compound & case & method & remark & result \\
\hline
hydroxylated α-Al2O3(0001) (15.3 bridging OH/nm²) & I atom (bonded to Ti; accepting 2 H bonds from O; one of 4 alike) of intact adsorbed TiI4, coverage 0.73 per nm² & HSE06 ΔSCF on r2SCAN+rVV10 geometries & its lab check passed, but had no case like this & core-level I 3d5/2 binding energy (from the vacuum level of the adsorbate-free surface, calibrated to one measured line) 622.86 eV \\
clean Cu(111) & I atom (bonded to 4 F, and to Cu of the surface) of intact adsorbed IF5, coverage 1.14 per nm² & RPBE ΔSCF on r2SCAN+rVV10 geometries & its lab check passed, but had no case like this; partly dissociated, with a bond stretched by over 18% & core-level I 3d5/2 binding energy (from the Fermi level, calibrated to one measured line) 622.32 eV \\